Computed values

| Crystal | Symmetry | System | Functional | Remark | Result |
|---|---|---|---|---|---|
| GePbC | P-3m1 | - | DFT (LDA) | - | density of states within about 0.2 eV of the Fermi level 0.179 states/eV per atom |
| C14H18Ag2Cl4N2 | C2/m | +3% (001) biaxial strain | HSE06+D3 | - | theoretical band gap 1.68 eV |
| Ca2MgAg4Ga3 | P-4m2 | - | hybrid DFT (HSE06) | - | theoretical band gap 0.00 eV |
| YbFCl | P4/nmm | at 12 GPa | DFT (r2SCAN) | doubtful: two programs disagree under PBEsol | mean electron mass 0.44 m_e |
| Ba2SrS3 | P-3m1 | - | hybrid DFT (HSE06) | - | volume 31.0 Å³/atom |
| Lu2Si2O7 | C2/m | at 1.5 GPa | WC | - | hole mass (harmonic mean over directions) 2.683 m_e |
| Pd9CuSn2 | P4/mmm | +2% uniaxial strain along [110], other dimensions held | SOGGA | - | density of states within about 0.4 eV of the Fermi level 0.842 states/eV per atom |
| Mn2NiMoO6 | R3 | - | DFT-PBEsol | doubtful | lattice constant a 4.873 Å; lattice constant c 14.28 Å; density 6.113 g/cm³; mean distance to the nearest neighbour 1.943 Å |